First-principles data

With HSE06 + spin-orbit coupling, we obtain for electron carriers in BaAuSe$_{3}$ (P2$_{1}$/m) a highest power factor over relaxation time (300 K) of 0.22 ×10¹⁰ W/(m K² s), a highest power factor over relaxation time (600 K) of 0.012 ×10¹⁰ W/(m K² s) and a highest power factor over relaxation time (900 K) of 0.032 ×10¹⁰ W/(m K² s). Calculations on Sr2Ag2TeSeF2 (P4mm) with DFT-r2SCAN yield a strongest infrared line of 275 cm-1, a strongest infrared line's intensity of 634 km/mol, a total infrared intensity of 1928 km/mol and a highest polar longitudinal frequency of 352 cm-1. With r2SCAN + spin-orbit coupling, we obtain for hole transport in In$_{2}$Ga$_{3}$As$_{3}$S$_{3}$ (Pmm2) a Seebeck coefficient at 300 K (doping 1e+18 per cm³) of 563 μV/K, a Seebeck coefficient at 300 K (doping 1e+19 per cm³) of 367 μV/K, a Seebeck coefficient at 300 K (doping 1e+20 per cm³) of 191 μV/K and a Seebeck coefficient at 300 K (doping 1e+21 per cm³) of 52 μV/K. With DFT-r2SCAN, we obtain for γ-Ge$_{3}$N$_{4}$ (temp. 600 K) a lattice thermal conductivity of 22 W/(m K), an isotopically pure lattice thermal conductivity of 22 W/(m K), a lattice thermal conductivity in 100 nm grains of 11 W/(m K), a lattice thermal diffusivity of 5.8 mm²/s, an isochoric heat capacity of 3.72 MJ/(m³ K) and a heat capacity weighted anharmonic linewidth percent of frequency of 1.7.